Q: What does WC give for cubic WRu2Al (No. 225)?
A: The density of states within about 0.2 eV of the Fermi level is 1.028 states/eV per atom and the mean Fermi velocity is 2.459 10⁵ m/s.

Q: What does r2SCAN+D3(BJ) give for trigonal CuGaO2 (No. 156)?
A: The net moment is 0.05 μB per atom.

Q: What does r2SCAN meta-GGA give for FeCoPtNi (Pm) (-2.25% uniaxial strain along [100], other dimensions held)?
A: The density of states within about 0.4 eV of the Fermi level is 0.761 states/eV per atom, the spin polarisation near the Fermi level is -58.94 % and the largest spin moment on one atom is 3.028 μB.

Task: estimate the r2SCAN meta-GGA result for orthorhombic RuCoMnNi (No. 47).
Answer: net moment 1.65 μB per atom